First-principles data

clean bixbyite Y<sub>2</sub>O<sub>3</sub>(111) surface, etch step *Y + *OH + HBr(g) → *Y-Br + H2O(g) (HBr turning OH into H2O; once the site has reacted with 1 HBr), 1.94 nm² cell; r2SCAN+rVV10; Y-Br distance at the transition state (a bond that the reaction forms) 3.44 Å; O-H distance at the transition state (a bond that the reaction forms) 1.42 Å; scissile Br–H bond length in the transition structure 1.56 Å; O-Y distance at the transition state (a bond that the reaction breaks, shortest of 3) 2.43 Å; O-Y distance at the transition state (a bond that the reaction breaks, longest of 3) 2.81 Å